Crystal, System, Method, Remark, Result
β-Si3N4(0001) covered with NH2 (6.0 nm⁻²) and NH (6.0 nm⁻²), "gain peak (mostly the symmetric stretch of H bonded to two B) in the infrared difference spectrum (after less before, reacting groups only, field normal to the surface, 20 cm-1 line width) of the step N-H* + B2H6 → N-B2H5* + H2, lateral cell size 1.5 nm²", r²SCAN+rVV10, such values missed their lab check in r2SCAN+rVV10; the product may have lower forms, harmonic wavenumber 2007 cm-1
gaseous SiMe2, name: dimethylsilicon, binary-encounter-Bethe (BEB) theory on G0W0 levels//ωB97X-D3(BJ), not checked against measurements, electron energy at the peak of the ionization cross section 62 eV